According to PBEsol, BiSb$_{3}$W$_{2}$O$_{12}$ (Cm, No. 8) has a mean bond length at the Bi site for 6-fold coordination of 2.391 Å and a mean bond length at the Sb site for 6-fold coordination of 2.376 Å.